crystal & system & functional & remark & result \\
\hline
H2S adsorbed on bare β-Si3N4(10-10) & coverage 0.76 per nm², intact & RPA@PBEsol//r²SCAN+rVV10 & not checked against measurements & adsorption energy (negative if bound) -1.00 eV \\
CH$_{2}$CHNH$_{2}$ adsorbed on the Al/Ni termination of NiAl(110) & - & rev-vdW-DF2 & this method missed its lab check & adsorption energy (negative if bound) -0.86 eV; formation energy (against CH4(g), NH3(g) and H2(g)) 1.93 eV \\
TaBr5 adsorbed on hydroxylated α-Al2O3(0001), with 15.3 bridging OH per nm² & coverage 0.73 per nm², intact & RPBE-D3//r²SCAN+rVV10 & not checked against measurements; at best metastable, as a reacted form is lower in r2SCAN+rVV10; a bond of the surface opens & adsorption energy (negative if bound) -1.16 eV \\
MoF$_{6}$ adsorbate on a clean CoSi$_{2}$(111) substrate ending in a Si/Co/Si trilayer & molecular adsorption, coverage 0.91 nm⁻² & r²SCAN+rVV10 & not checked against measurements; partly dissociated, with a bond stretched by over 18%; distant slab atoms move, so it may depend on the cell's size; at best metastable, as a reacted form is lower in r2SCAN+rVV10 & adsorption energy (negative if bound) -2.92 eV \\
AlMe2(OiPr) adsorbed on fluorinated wurtzite ZnO(10-10), with 11.9 F per nm² & molecular adsorption, coverage 0.75 nm⁻² & r²SCAN+rVV10 & not checked against measurements; counts from the monomer, though the vapour can be largely dimers; the surface is metastable, as it has a lower form; at best metastable, as a reacted form is lower in r2SCAN+rVV10; a bond of the surface opens & adsorption energy (negative if bound) -2.67 eV \\
Ta(NMe2)5 adsorbed on bare Co(0001) & molecular adsorption, coverage 0.68 nm⁻² & rev-vdW-DF2 & the same calculation in r2SCAN+rVV10 missed its lab check & adsorption energy (negative if bound) -1.07 eV \\
RuO4 adsorbed on bare Rh(111) & coverage 1.01 per nm², intact & r²SCAN+rVV10 & this method missed its lab check; partly dissociated, with a bond stretched by over 18%; at best metastable, as a reacted form is lower in r2SCAN+rVV10 & adsorption energy (negative if bound) -3.56 eV \\
Mo(321) with adsorbed HCOOH & - & RPBE//rev-vdW-DF2 & the same calculation in rev-vdW-DF2 missed its lab check & adsorption energy (negative if bound) -1.07 eV; formation energy (against H2O(g), CH4(g) and H2(g)) 1.07 eV \\
adsorbed RuO$_{4}$ on the Si$_{0.5}$Ge$_{0.5}$(100)-2×1 surface with singly Cl-terminated dimers (one Cl per dimer atom) & molecular adsorption, coverage 0.82 nm⁻² & ωB97M-V//r²SCAN+rVV10 & not checked against measurements; one random arrangement of the alloy; at best metastable, as a reacted form is lower in r2SCAN+rVV10; a bond of the surface opens & adsorption energy (negative if bound) -3.43 eV \\
Ru(10-15) with adsorbed CH$_{3}$NH$_{2}$ & - & rev-vdW-DF2 & this method missed its lab check & adsorption energy (negative if bound) -1.55 eV; formation energy (against CH4(g), NH3(g) and H2(g)) -0.51 eV \\
TiCl4 adsorbed on a free monolayer of MoS2, with one top S in 16 missing & coverage 0.72 per nm², intact & RPA@PBEsol//r²SCAN+rVV10 & not checked against measurements & adsorption energy (negative if bound) -0.44 eV \\
CO on pristine rutile-type TiO$_{2}$(110) & molecular adsorption, coverage 0.87 nm⁻² & HSE06-D3//r²SCAN+rVV10 & depends on the slab's thickness & adsorption energy (negative if bound) -0.57 eV \\
CH3CCH adsorbed on Mo/N-terminated β-Mo2N(001) & - & optB88-vdW//rev-vdW-DF2 & the same calculation in rev-vdW-DF2 missed its lab check & adsorption energy (negative if bound) -2.68 eV; formation energy (against CH4(g) and H2(g)) 2.09 eV \\
atomic F adsorbed on TiN(111), with a full layer of NH in the places of the next N & coverage of 1.08 × 10¹⁴ cm⁻² & rev-vdW-DF2 & not checked against measurements; an idealized termination; a bond of the surface opens & adsorption energy (negative if bound) -4.38 eV; adsorption energy (against half a free F2 molecule) -3.20 eV \\
Nb(NtBu)(NEt2)3 adsorbed on α-cristobalite SiO2(101) with 4.9 single silanols per nm² & molecular adsorption, coverage 0.61 nm⁻² & RPBE-D3//r²SCAN+rVV10 & the same calculation in r2SCAN+rVV10 missed its lab check; at best metastable, as a reacted form is lower in r2SCAN+rVV10 & adsorption energy (negative if bound) -1.10 eV \\
COS adsorbed on hydroxylated monoclinic HfO2(-111), with 2.3 terminal OH and 2.3 bridging OH per nm² & coverage 0.76 per nm², intact & RPBE-D3//r²SCAN+rVV10 & not checked against measurements; at best metastable, as a reacted form is lower in r2SCAN+rVV10 & adsorption energy (negative if bound) -0.09 eV \\
Ni(111) with adsorbed CH$_{3}$C(CH$_{2}$)OH & - & r²SCAN+rVV10//rev-vdW-DF2 & the same calculation in rev-vdW-DF2 missed its lab check & adsorption energy (negative if bound) -1.28 eV; formation energy (against CH4(g), H2O(g) and H2(g)) 2.44 eV \\
CH3NH2 adsorbed on Si-terminated Mo3Si(110) & - & rev-vdW-DF2 & this method missed its lab check & adsorption energy (negative if bound) -1.29 eV; formation energy (against CH4(g), NH3(g) and H2(g)) -0.25 eV \\
CH$_{3}$I on Al-terminated γ-TiAl(110) & - & optB88-vdW//rev-vdW-DF2 & the same calculation in rev-vdW-DF2 missed its lab check & adsorption energy (negative if bound) -0.46 eV; formation energy (against CH4(g), HI(g) and H2(g)) 0.17 eV \\
Zn-precovered Ir(111) (9.7 Zn per nm²) with adsorbed C$_{2}$H$_{4}$ & in-plane cell area 1.03 nm² & RPBE//rev-vdW-DF2 & the same calculation in rev-vdW-DF2 missed its lab check on clean surfaces & adsorption energy (negative if bound) 0.02 eV; change in adsorption energy from the clean surface (positive if weaker) 0.63 eV \\
trisilylamine adsorbed on hydroxylated rutile SnO2(110), with 4.7 terminal OH and 4.7 bridging OH per nm² & molecular adsorption, coverage 0.78 nm⁻² & RPBE-D3//r²SCAN+rVV10 & not checked against measurements; depends on the slab's thickness; at best metastable, as a reacted form is lower in r2SCAN+rVV10 & adsorption energy (negative if bound) -0.48 eV \\
atomic Cl adsorbed on bare hexagonal La2O3(0001) & coverage of 0.83 × 10¹⁴ cm⁻² & rev-vdW-DF2//r²SCAN+rVV10 & not checked against measurements & adsorption energy (negative if bound) -1.80 eV; adsorption energy (against half a free Cl2 molecule) -0.38 eV \\
SiH2(NMe2)2 adsorbed on bare Ge(100), with buckled dimers (p(2×2)) & molecular adsorption, coverage 0.78 nm⁻² & rev-vdW-DF2//r²SCAN+rVV10 & the same calculation in r2SCAN+rVV10 missed its lab check & adsorption energy (negative if bound) -1.26 eV \\
EtSH adsorbed on Si(100)-(2×1), with one OH and one H on each dimer, and every OH on the same side of the row & molecular adsorption, coverage 0.85 nm⁻² & RPA+rSE@PBEsol//r²SCAN+rVV10 & not checked against measurements & adsorption energy (negative if bound) -0.55 eV \\
SiF2 adsorbed on Si-terminated Mo5Si3(110) & - & optB88-vdW//rev-vdW-DF2 & the same calculation in rev-vdW-DF2 missed its lab check & adsorption energy (negative if bound) -2.20 eV; formation energy (against HF(g), SiH4(g) and H2(g)) -3.40 eV \\
Al(CH3CH(CH2)CH3)2(Me-amd) adsorbed on Al-terminated RuAl(100) & Me-amd: N,N'-dimethylacetamidinate & RPBE//rev-vdW-DF2 & the same calculation in rev-vdW-DF2 missed its lab check & adsorption energy (negative if bound) 0.28 eV; formation energy (against Al(s), CH4(g), NH3(g) and H2(g)) 11.11 eV \\
imidazole adsorbed on amorphous Si2N2O with 1.7 NH2, 3.4 OH and 3.4 NH per nm² & molecular adsorption, coverage 0.85 nm⁻² & r²SCAN+rVV10 & not checked against measurements; one small patch, and a learned potential made the glass; the surface is metastable, as it has a lower form & adsorption energy (negative if bound) -0.86 eV \\
W(110) with adsorbed WOCl$_{4}$ & - & rev-vdW-DF2 & this method missed its lab check; some starts fell apart, so it may be short-lived & adsorption energy (negative if bound) -4.74 eV; formation energy (against W(s), HCl(g), H2O(g) and H2(g)) -6.07 eV \\
PF$_{3}$ on Si-terminated RhSi(011) (MnP prototype, axes b < a < c) & - & RPBE//rev-vdW-DF2 & the same calculation in rev-vdW-DF2 missed its lab check & adsorption energy (negative if bound) -0.59 eV; formation energy (against HF(g), PH3(g) and H2(g)) -1.60 eV \\
SiH4 adsorbed on bare zinc-blende ZnS(110) & molecular adsorption, coverage 0.82 nm⁻² & rev-vdW-DF2//r²SCAN+rVV10 & the same calculation in r2SCAN+rVV10 missed its lab check & adsorption energy (negative if bound) -0.33 eV \\
Al(CH3CH(CH3)O)(N(CH3)2)2 adsorbed on Al-terminated Al3Ti(110) & - & rev-vdW-DF2 & this method missed its lab check & adsorption energy (negative if bound) -3.02 eV; formation energy (against Al(s), CH4(g), H2O(g), NH3(g) and H2(g)) 1.66 eV \\
Ti(OiPr)4 adsorbed on hydroxylated bixbyite Y2O3(111), with 3.1 bridging OH per nm² & molecular adsorption, coverage 0.52 nm⁻² & ωB97M-V//r²SCAN+rVV10 & not checked against measurements & adsorption energy (negative if bound) -3.35 eV \\